First-principles data

| Compound | Symmetry | Case | Theory | Result |
|---|---|---|---|---|
| Al5GaAsP5 | R3 | - | B1WC | median optical excitation energy 5.585 eV |
| InAl2Ga2Sb5 | Imm2 | - | GW (G0W0@r2SCAN) | median optical excitation energy 4.116 eV |
| RhPS | P2₁3, cubic | - | PBE0 | median optical excitation energy 5.118 eV |
| Mg₂AgGaS₄ (magnesium silver gallium sulfide) | Fmm2, orthorhombic | - | GW (G0W0@r2SCAN) | median optical excitation energy 8.147 eV |
| CsKS | Pnma | - | MN12-SX | median optical excitation energy 6.210 eV |
| ZrAuIn | F-43m | - | r2SCAN meta-GGA | median optical excitation energy 2.405 eV |
| HgZn₄SSe₄ | F222, orthorhombic | - | optPBE-vdW | median optical excitation energy 4.209 eV |
| elemental tin (Sn) | P4₃2₁2, tetragonal | - | HSE06 hybrid DFT | median optical excitation energy 2.069 eV |
| SrCaZnS₃ (strontium calcium zinc sulfide) | Cmcm, orthorhombic | - | r2SCAN meta-GGA | median optical excitation energy 6.633 eV |
| Si₄AsN₃O₂ | P1, triclinic | - | B3LYP | median optical excitation energy 9.560 eV |
| Ag₂GeS₃ | Cmc2₁, orthorhombic | - | GW (G0W0@HSE06) | median optical excitation energy 6.535 eV |
| Fe-In compound FeIn₃ | P4₂/mnm, tetragonal | - | DFT (PBEsol) | median optical excitation energy 2.029 eV |
| HfZr3O8 | I-42m | - | AK13 | median optical excitation energy 8.553 eV |
| magnesium monoxide (MgO) | - | - | vdW-DF2 | median optical excitation energy 11.29 eV |
| Ba3PdO4 | I4/mmm | - | DFT (PBEsol) | median optical excitation energy 5.961 eV |
| AgLiCdSiS₄ | I-4, tetragonal | - | HSE06 hybrid DFT | median optical excitation energy 7.675 eV |
| iron digermanide (FeGe₂) | P4₂/mnm, tetragonal | - | r2SCAN meta-GGA | median optical excitation energy 3.554 eV |
| InGaO3 | P61 | - | HSEsol | median optical excitation energy 10.33 eV |
| K₂H₂SSe | P-1, triclinic | - | PBE0 | median optical excitation energy 9.666 eV |
| SiSbTe₂S | P1, triclinic | - | r2SCAN+D3(BJ) | median optical excitation energy 2.986 eV; formation energy referenced to the R-3 phases of SiSbTe₃ and SiSbS₃ 16.06 meV atom⁻¹ |
| BaSbO₃ | C2/m, monoclinic | - | HSE06 hybrid DFT | median optical excitation energy 7.029 eV |
| MgPtO₃ (magnesium platinum oxide) | R3c, rhombohedral | Zn atom occupying a Mg lattice site, site fraction 1/8 | r2SCAN meta-GGA | median optical excitation energy 4.048 eV |
| SrCaMg₄Al₄N₈ | P1, triclinic | - | v2-sregTM | median optical excitation energy 6.910 eV |
| Sc₂NbVO₈ (scandium niobium vanadium oxide) | Amm2, orthorhombic | - | GAM | median optical excitation energy 6.572 eV |
| Ca4SbTe2Br | Cccm | - | sX-LDA | median optical excitation energy 4.825 eV |
| Ga₆AsP₅ | R3, rhombohedral | - | HSE06 hybrid DFT | median optical excitation energy 5.186 eV |
| Zn₃P₂O₈ | P-1, triclinic | - | DD-r2SCANH | median optical excitation energy 15.74 eV |
| Se₈TeO₃ | C2, monoclinic | - | r2SCAN+rVV10 | median optical excitation energy 3.672 eV |
| SrTaNO₂ | Ima2, orthorhombic | - | r2SCAN meta-GGA | median optical excitation energy 5.729 eV |
| cesium tetrafluoroarsenite (CsAsF₄) | C2, monoclinic | - | HSE06 hybrid DFT | median optical excitation energy 13.74 eV |
| HfGeO4 | P4/nbm | - | LAK | median optical excitation energy 10.38 eV |
| B2AsP | P-4m2 | - | r2SCAN meta-GGA | median optical excitation energy 6.189 eV; formation energy referenced to the F-43m phases of BP and BAs 15.96 meV atom⁻¹ |